First-principles data

Ba₄Au₃Zn (space group Pmm2), In substituting for Zn (In_{Zn}), 1 out of 4 by PET-OMAD-S (machine-learned potential) => substitution energy E_sub -0.37 eV
LaSF (space group P-6m2), O substituting for F, 1 in 18 by SevenNet-l3i5 (machine-learned potential) => substitution energy E_sub 1.42 eV